{"formula": "Ca₅Sn₂Bi", "sg": "#140", "xc": "r2SCAN meta-GGA", "B/G ratio": 1.31, "longitudinal sound velocity vL [km s⁻¹]": 4.14, "transverse elastic wave velocity vt [km s⁻¹]": 2.55, "mean acoustic wave velocity [km s⁻¹]": 2.81, "ΘD [K]": 264, "amorphous limit of the lattice thermal conductivity [W m⁻¹ K⁻¹]": 0.51}
{"formula": "ScVF₇", "sg": "#63", "xc": "r2SCAN+U", "B/G ratio": 2.97, "longitudinal sound velocity vL [km s⁻¹]": 6.37, "transverse elastic wave velocity vt [km s⁻¹]": 3.07, "mean acoustic wave velocity [km s⁻¹]": 3.45, "ΘD [K]": 440, "amorphous limit of the lattice thermal conductivity [W m⁻¹ K⁻¹]": 1.3}
{"formula": "EuHI", "sg": "#129", "xc": "r2SCAN+rVV10", "B/G ratio": 1.42, "longitudinal sound velocity vL [km s⁻¹]": 2.68, "transverse elastic wave velocity vt [km s⁻¹]": 1.61, "mean acoustic wave velocity [km s⁻¹]": 1.79, "ΘD [K]": 183, "amorphous limit of the lattice thermal conductivity [W m⁻¹ K⁻¹]": 0.39}
{"formula": "La₃NiGa₅", "sg": "#189", "xc": "r2SCAN meta-GGA", "remark": "metallic, and in good metals electrons carry most of the heat", "B/G ratio": 2.18, "longitudinal sound velocity vL [km s⁻¹]": 3.95, "transverse elastic wave velocity vt [km s⁻¹]": 2.11, "mean acoustic wave velocity [km s⁻¹]": 2.35, "ΘD [K]": 249, "amorphous limit of the lattice thermal conductivity [W m⁻¹ K⁻¹]": 0.58}
{"formula": "C₅H₆N₂", "sg": "#19", "xc": "r2SCAN+rVV10", "B/G ratio": 2.08, "longitudinal sound velocity vL [km s⁻¹]": 3.85, "transverse elastic wave velocity vt [km s⁻¹]": 2.09, "mean acoustic wave velocity [km s⁻¹]": 2.33, "ΘD [K]": 338, "amorphous limit of the lattice thermal conductivity [W m⁻¹ K⁻¹]": 1.1}
{"formula": "La₂PtO₄", "sg": "#139", "xc": "r2SCAN meta-GGA", "B/G ratio": 2.19, "longitudinal sound velocity vL [km s⁻¹]": 5.19, "transverse elastic wave velocity vt [km s⁻¹]": 2.76, "mean acoustic wave velocity [km s⁻¹]": 3.09, "ΘD [K]": 373, "amorphous limit of the lattice thermal conductivity [W m⁻¹ K⁻¹]": 0.98}
{"formula": "Lu₅Ga₃O", "sg": "#140", "xc": "r2SCAN meta-GGA", "remark": "metallic, and in good metals electrons carry most of the heat", "B/G ratio": 1.29, "longitudinal sound velocity vL [km s⁻¹]": 4.08, "transverse elastic wave velocity vt [km s⁻¹]": 2.52, "mean acoustic wave velocity [km s⁻¹]": 2.78, "ΘD [K]": 298, "amorphous limit of the lattice thermal conductivity [W m⁻¹ K⁻¹]": 0.66}
{"formula": "Sc₃ZrO", "sg": "#8", "xc": "r2SCAN meta-GGA", "remark": "metallic, and in good metals electrons carry most of the heat", "B/G ratio": 1.84, "longitudinal sound velocity vL [km s⁻¹]": 6.08, "transverse elastic wave velocity vt [km s⁻¹]": 3.41, "mean acoustic wave velocity [km s⁻¹]": 3.80, "ΘD [K]": 423, "amorphous limit of the lattice thermal conductivity [W m⁻¹ K⁻¹]": 1.0}
{"formula": "FeSn₃", "sg": "#142", "xc": "r2SCAN meta-GGA", "remark": "metallic, and in good metals electrons carry most of the heat", "B/G ratio": 1.66, "longitudinal sound velocity vL [km s⁻¹]": 3.74, "transverse elastic wave velocity vt [km s⁻¹]": 2.16, "mean acoustic wave velocity [km s⁻¹]": 2.40, "ΘD [K]": 252, "amorphous limit of the lattice thermal conductivity [W m⁻¹ K⁻¹]": 0.56}
{"formula": "LaMg₁₀Ag₂", "sg": "#69", "xc": "r2SCAN meta-GGA", "remark": "metallic, and in good metals electrons carry most of the heat", "B/G ratio": 1.74, "longitudinal sound velocity vL [km s⁻¹]": 4.94, "transverse elastic wave velocity vt [km s⁻¹]": 2.82, "mean acoustic wave velocity [km s⁻¹]": 3.13, "ΘD [K]": 330, "amorphous limit of the lattice thermal conductivity [W m⁻¹ K⁻¹]": 0.74}
{"formula": "Ta₃Ir₄Al", "sg": "#123", "xc": "r2SCAN meta-GGA", "remark": "metallic, and in good metals electrons carry most of the heat", "B/G ratio": 2.22, "longitudinal sound velocity vL [km s⁻¹]": 5.01, "transverse elastic wave velocity vt [km s⁻¹]": 2.66, "mean acoustic wave velocity [km s⁻¹]": 2.97, "ΘD [K]": 357, "amorphous limit of the lattice thermal conductivity [W m⁻¹ K⁻¹]": 0.93}
{"formula": "Zr₃Pd₂PtZn₃", "sg": "#189", "xc": "r2SCAN meta-GGA", "remark": "metallic, and in good metals electrons carry most of the heat", "B/G ratio": 3.46, "longitudinal sound velocity vL [km s⁻¹]": 4.63, "transverse elastic wave velocity vt [km s⁻¹]": 2.12, "mean acoustic wave velocity [km s⁻¹]": 2.39, "ΘD [K]": 274, "amorphous limit of the lattice thermal conductivity [W m⁻¹ K⁻¹]": 0.74}
{"formula": "Sr₃Al₃Ge₂", "sg": "#63", "xc": "r2SCAN meta-GGA", "remark": "metallic, and in good metals electrons carry most of the heat", "B/G ratio": 1.37, "longitudinal sound velocity vL [km s⁻¹]": 4.88, "transverse elastic wave velocity vt [km s⁻¹]": 2.97, "mean acoustic wave velocity [km s⁻¹]": 3.28, "ΘD [K]": 324, "amorphous limit of the lattice thermal conductivity [W m⁻¹ K⁻¹]": 0.66}
{"formula": "La2PdGa10", "sg": "I4/mmm", "xc": "r2SCAN meta-GGA", "remark": "metallic, and in good metals electrons carry most of the heat", "B/G ratio": 2.15, "longitudinal sound velocity vL [km s⁻¹]": 4.30, "transverse elastic wave velocity vt [km s⁻¹]": 2.30, "mean acoustic wave velocity [km s⁻¹]": 2.57, "ΘD [K]": 284, "amorphous limit of the lattice thermal conductivity [W m⁻¹ K⁻¹]": 0.68}
{"formula": "BaMn₃Ge₂", "sg": "#194", "xc": "r2SCAN meta-GGA", "remark": "metallic, and in good metals electrons carry most of the heat", "B/G ratio": 1.80, "longitudinal sound velocity vL [km s⁻¹]": 4.17, "transverse elastic wave velocity vt [km s⁻¹]": 2.36, "mean acoustic wave velocity [km s⁻¹]": 2.62, "ΘD [K]": 281, "amorphous limit of the lattice thermal conductivity [W m⁻¹ K⁻¹]": 0.64}
{"formula": "FeVF₆", "sg": "#148", "xc": "r2SCAN+U", "B/G ratio": 0.78, "longitudinal sound velocity vL [km s⁻¹]": 4.70, "transverse elastic wave velocity vt [km s⁻¹]": 3.23, "mean acoustic wave velocity [km s⁻¹]": 3.52, "ΘD [K]": 451, "amorphous limit of the lattice thermal conductivity [W m⁻¹ K⁻¹]": 1.2}